{"compound": "SrLaAgS3", "space_group": "#12", "method": "DFT (r2SCAN)", "formation energy from the elements [eV atom⁻¹]": -1.9}
{"compound": "YNi3Si2", "space_group": "C2/m", "method": "DFT (r2SCAN)", "formation energy from the elements [eV atom⁻¹]": -0.8}